At the r2SCAN+rVV10 level, ordered Sn0.5Si0.5O2 (space group I41/amd) (remark: doubtful: it includes the strain energy of another functional's geometry) shows an E_form of -2.42 eV/atom. At the r2SCAN+D3(BJ) level, ordered K0.5Rb1.5SeBr3Cl3 (space group R3m) (remark: doubtful) shows an average electron effective mass of 0.45 m₀.